{"compound": "Co", "space_group": "Fm-3m", "system": "N trapped at a vacancy, ferromagnetic, N next to 5 Co", "method": "RPBE", "shortest N-Co interatomic distance [Å]": 1.84, "N–vacancy distance (vacancy on the nearest ideal Co site) [Å]": 1.76}
{"compound": "CH3C(CH3)O adsorbed on Rh(111)", "method": "r2SCAN+rVV10//rev-vdW-DF2", "remark": "the same calculation in rev-vdW-DF2 missed its lab check on binding energies; the slab's lower magnetic state isn't used", "harmonic ΔG_ads at 200 °C, 10 Pa [eV]": 0.18, "harmonic ΔG_ads at 300 °C, 10 Pa [eV]": 0.47, "harmonic ΔG_ads at 400 °C, 10 Pa [eV]": 0.75}
{"compound": "Re single atom on freestanding graphene with a one-hexagon pore whose 6 edge atoms are singly passivated by H", "method": "RPBE on r2SCAN+rVV10 geometries", "remark": "the same calculation in r2SCAN+rVV10 missed its lab check", "transition-state energy of through-layer migration, adatom on the pristine layer as reference [eV]": 0.02}
{"compound": "e + Si(SiH3)Cl3 → SiH3 + SiCl3+ + 2e (dissociative ionization, gas phase)", "method": "ωB97M-V//ωB97X-D3(BJ)", "remark": "not checked against measurements", "0 K thermochemical threshold energy [eV]": 11.11}
{"compound": "GaN", "system": "scandium–vacancy defect pair (Sc_Ga–V_N), net spin 1 μB at charge 0 and 2 μB at charge -1", "method": "HISS", "remark": "the spin is unsure; such values missed their lab check", "0 K emission peak width (FWHM) for capture of a VBM hole by the -1 charge state [eV]": 0.39}
{"compound": "interstitial H in amorphous In-Ga-Zn oxide (In:Ga:Zn = 4:1:1)", "system": "174-atom sample no. 4, Fermi level at the conduction band minimum, against ½H2", "method": "HSE06 (relaxed in HSE06)", "remark": "a learned potential made the glass; the activation energy is too high, to judge by measurements", "ΔE_f(min) + ΔE_m(long-range) for charge state +1 [eV]": -0.07}
{"compound": "breaking of the germanium-germanium bond in GeH(GeH3)(OH)-GeH3 (a molecular model of germanium) by liquid water", "system": "3 further explicit waters, in pure water, direct path with no adduct", "method": "ωB97M-V/SMD//B3LYP-D4", "remark": "this method missed its lab check; ωB97M-V's barriers for Ge and SiGe are far above those from measured etch rates", "free energy of activation ΔG_act (25 °C, max. rise from reactants or any prior minimum) [kJ mol⁻¹]": 141.8, "log₁₀(k_TST/s⁻¹) per bond (pure H₂O, 25 °C)": -12.0}
{"compound": "amorphous HfO2 with 6.7 OH per nm²", "system": "reaction HfCl4 → HfCl3* + Cl* at a full inhibitor layer of 3-hexyne (bound by hexyne + H* → C6H11*; 2.5 per nm²), 1.19 nm² cell", "method": "HSE06-D3(BJ)//r2SCAN+rVV10", "remark": "not checked against measurements; a lower path may exist; includes a rearrangement of the surface; one patch of a glass that a learned potential made; the top may be a constrained point on the way into the layer", "energy of the transition state with respect to the separated reactants [eV]": -0.12, "inhibitor-induced shift in transition-state energy (inhibited minus uninhibited surface, each at its best site) [eV]": 2.24}
{"compound": "amorphous indium gallium zinc oxide with an atomic ratio of In:Ga:Zn = 1:4:1", "system": "Ga atom (bonded to 4 O; 3.34 Å from the defect) at an O vacancy holding one H (charge +1; as H on metal; the missing O was bonded to 1 In and 2 Ga; nearest metals Ga at 1.9 Å, In at 2.5 Å, Ga at 2.9 Å, Ga at 2.9 Å and Ga at 3.3 Å)", "method": "r2SCAN", "remark": "such values missed their lab check; a learned potential made the glass", "quadrupole interaction constant C_Q of the ⁷¹Ga nucleus [MHz]": 16.0, "quadrupolar asymmetry": 0.76}
{"compound": "C", "space_group": "Fd-3m, cubic", "system": "interstitial iron atom, charge +1, 1 unpaired electron", "method": "r2SCAN", "9th to 10th shortest Fe–C interatomic distance [Å]": 2.04, "Fe–C stretching force constant for the 9th to 10th nearest C atoms [eV/Å²]": 8.4}
{"compound": "hydroxylated α-Al2O3(0001) slab carrying 15.3 bridging OH groups per square nanometer of surface", "system": "C atom (in C8H8O2Ru; bonded to H, 2 C and Ru; C-C 1.43 to 1.52 Å, C-Ru 2.25 Å; one of 2 alike) of the adsorbed product of the step Ru(chd)(CO)3 → Ru(chd)(CO)2* + CO (chd = 1,3-cyclohexadiene), coverage 0.73 per nm²", "method": "PBEsol ΔSCF on r2SCAN+rVV10 geometries", "remark": "its lab check passed, but had no case like this; the product may have lower forms", "C 1s XPS binding energy referred to the vacuum level of the surface before adsorption and calibrated to a single measured peak [eV]": 288.67}
{"compound": "an isolated pair of neutral Re and Bi atoms", "system": "lowest electronic state found, relative to the separate atoms", "method": "scalar-relativistic Hartree-Fock", "remark": "not checked against measurements; lacks spin-orbit coupling, which matters here", "interatomic potential energy U(r) at r = 1.2 Å [eV]": 162.4, "interatomic potential energy U(r) at r = 1.3 Å [eV]": 109.7, "interatomic potential energy U(r) at r = 1.4 Å [eV]": 75.26, "interatomic potential energy U(r) at r = 1.5 Å [eV]": 51.78, "interatomic potential energy U(r) at r = 1.6 Å [eV]": 35.16, "interatomic potential energy U(r) at r = 1.8 Å [eV]": 16.29}